First-principles data

crystal; symmetry; case; method; result
CrCTe; Pmn21, No. 31; under biaxial strain of +1% in the (010) plane; MACE-MPA-0 (machine-learned potential); "energy relative to the unstrained structure 1.082 meV/atom; average in-plane stress (tensile positive) 1.100 GPa"
GeBiSbTe4; -; two-dimensional (2D) nanosheet, uniaxial strain of -2% in the sheet plane, transverse to the shortest primitive vector; PET-OMat-S (machine-learned potential); "energy relative to the unstrained structure 1.380 meV/atom; 2D uniaxial stress σ (positive in tension) -0.970 N/m"
cubic ReO3; Pm-3m, No. 221; [001] axis strained by +2%, remaining dimensions unchanged; MACE-MPA-0 (machine-learned potential); "energy relative to the unstrained structure 9.375 meV/atom; uniaxial stress (tension positive) 10.68 GPa"
tetragonal SrHfO3; -; under biaxial strain of -2.25% in the (001) plane; DFT (PBEsol); "energy relative to the unstrained structure 13.77 meV/atom; average in-plane stress (tensile positive) -7.498 GPa"
half-Heusler ScNiBi; -; (001) in-plane biaxial strain of -2.4%, no out-of-plane cell relaxation; SevenNet-0 (machine-learned potential); "energy relative to the unstrained structure 15.70 meV/atom; average in-plane stress (tensile positive) -5.564 GPa"
Ti8Si5Ge3; C2/m, No. 12; under biaxial strain of -1% in the (100) plane; DFT (PBE); "energy relative to the unstrained structure 1.723 meV/atom; average in-plane stress (tensile positive) -1.920 GPa"
HfVSe4; -; two-dimensional (2D) nanosheet, uniaxially strained by -1% along a shortest lattice vector; PET-OMat-S (machine-learned potential); "energy relative to the unstrained structure 0.666 meV/atom; 2D uniaxial stress σ (positive in tension) -0.571 N/m"
BaCaTi2O6; P4/mmm, No. 123; uniaxial strain ∥ [110]: +0.5%; PET-OMAD-S (machine-learned potential); "energy relative to the unstrained structure 0.263 meV/atom; uniaxial stress (tension positive) 1.392 GPa"
Li2SrGeS4; I-42m, No. 121; under biaxial strain of +0.8% in the (001) plane; PET-MAD-S 1.6 (machine-learned potential); "energy relative to the unstrained structure 0.672 meV/atom; average in-plane stress (tensile positive) 0.638 GPa"
Sb2SeTe2; R3m, No. 160; [11-20] axis strained by +2%, remaining dimensions unchanged; PET-OMat-S+D3(BJ) (machine-learned potential); "energy relative to the unstrained structure 2.135 meV/atom; uniaxial stress (tension positive) 1.146 GPa"
GeSiO4; Cmmm, No. 65; [010] axis strained by +3%, remaining dimensions unchanged; optB88-vdW; "energy relative to the unstrained structure 10.95 meV/atom; uniaxial stress (tension positive) 12.36 GPa"
Mo3ReS8; Imm2, No. 44; [100] axis strained by +2.4%, remaining dimensions unchanged; DFT (LDA); "energy relative to the unstrained structure 5.768 meV/atom; uniaxial stress (tension positive) 4.287 GPa"